Simulation summary

## orthorhombic Li₆Sr₃Ta₂O₁₁ (Pmma), T = 300 K
r2SCAN results
κ_L: 2.4 W m⁻¹ K⁻¹
κ_lat without phonon-isotope scattering: 2.5 W m⁻¹ K⁻¹
κ_lat (grain size 100 nm): 2.0 W m⁻¹ K⁻¹
lattice thermal diffusivity: 0.89 mm²/s
volumetric specific heat at constant volume: 2.75 MJ/(m³ K)
anharmonic phonon linewidth as a percentage of phonon frequency (weighted by heat capacity): 4.6

## monoclinic BaC₂O₄·2H₂O (P2₁/c)
r2SCAN+rVV10 results
phonon cutoff frequency: 3491 cm⁻¹
frequency of the highest longitudinal optical (LO) mode at the Γ point: 3491 cm⁻¹
first moment of the normalized phonon density of states: 886 cm⁻¹
θ_D (from mean phonon frequency): 1699 K
maximum phonon gap width Δω_max: 1515 cm⁻¹
zero-point vibrational energy: 164.7 meV atom⁻¹

## SrTi2O5 (C2)
r2SCAN results
formation energy: -3.4 eV/atom

## HgCd2S3 (Cc), holes
r2SCAN + SOC results
remark: The undoped crystal's own electrons and holes change the coefficient by 10 μV/K or more up to 10¹⁸ per cm³ at 900 K, and the second set's often at heavier doping and lower temperature too. Those values hang on the gap, and on giving electrons and holes the same relaxation time. r2SCAN usually makes a gap too narrow. HSE06 gives these bands a gap of 1.51 eV
Seebeck coefficient (1e+18 cm⁻³ doping, 600 K): 681 μV/K
Seebeck coefficient (1e+19 cm⁻³ doping, 600 K): 483 μV/K
Seebeck coefficient (1e+20 cm⁻³ doping, 600 K): 287 μV/K
Seebeck coefficient (1e+21 cm⁻³ doping, 600 K): 113 μV/K